crystal; system; method; remark; energy difference between polarization states (up minus down) [J/m2]
a shorted capacitor of polar (Pca21) HfO2 (001) between Mo(110) electrodes; 8 cation planes thick, bcc Mo strained to fit the film, abrupt single-domain model, polarization counted from cubic fluorite, with 1 O added for each outermost cation at its top interface; RPBE on r2SCAN+rVV10 geometries; "not checked against measurements; an energy is sensitive to the k-mesh"; -0.20
wurtzite-phase AlN (0001) layer between two grounded Ru (0001) contacts; 8 cation planes thick, hcp Ru strained to fit the film, abrupt single-domain model, with 2/3 N added for each outermost cation at its top interface; PBEsol with a finer k-mesh on r2SCAN+rVV10 geometries; not checked against measurements; -1.46